{"compound": "α-gallium nitride", "system": "Ru in an interstitial position, charge +1, spin 1/2, about Cs symmetry, nucleus: Ru with 6 N at 2.21 to 2.50 Å and 6 Ga at 2.28 to 2.69 Å, part of the defect and with the most spin", "method": "DFT-HSE06", "remark": "this charge is never the stable one", "atomic spin population (Voronoi partitioning) [electrons]": 0.736, "atomic s spin population ρs (PAW sphere) [electrons]": 0.005, "site-projected net spin of p character (PAW sphere) [electrons]": 0.001, "d-projected spin magnetization within the atom's PAW sphere [electrons]": 0.706}
{"compound": "alpha-alumina", "space_group": "R3̄c, rhombohedral", "system": "substitutional Hf on the Al site complexed with substitutional Hf on the Al site, charge 0, spin 1, about Ci symmetry, nucleus: Hf with 6 O at 2.05 to 2.17 Å, part of the defect and with the most spin, mean of 2 alike", "method": "r2SCAN on HSE06 geometries", "remark": "the ground state is unsure", "atomic spin population (Voronoi partitioning) [electrons]": 0.688}